First-principles data

PbFI on PtSe2
functional: r2SCAN+rVV10 with HSE06 band edges
conduction band step from PtSe$_2$ to PbFI: -0.140 eV